DFT results

monoclinic Cr2O(SO4)2 [C2/c, No. 15]
functional: r²SCAN+U
magnetic moment: 0.00 μ_B/atom

tetragonal NbVO5 [I-4, No. 82]
functional: r2SCAN
magnetic moment: 0.00 μ_B/atom